DFT results

We ran DFT (PBEsol) on CsFe2Se3(110) (Cmcm) (14.8 Å film) and found that its electronic DOS in a window of about ±0.2 eV centered on the Fermi energy is 0.548 states/eV per atom, its degree of spin polarisation around E_F is -9.51 % and its max. atomic spin moment m_s is 1.043 μ_B.
We ran rVV10 on LiCN4H2O (P-1) (remark: without LO-TO splitting) and found that its highest Γ-point phonon frequency is 3111 1/cm.
We ran r²SCAN+rVV10 on Fe substituting for Rh in Rh2CuGe (Fm-3m) (1 in 16) (remark: doubtful) and found that its electronic DOS in a window of about ±0.4 eV centered on the Fermi energy is 0.392 states/eV per atom.
When a neutral missing In atom (site 1 of 2) in Ti12AgIn3 (P4/mmm) (32-atom cell) is calculated with DFT (PBEsol), the electronic DOS in a window of about ±0.4 eV centered on the Fermi energy is 1.411 states/eV per atom.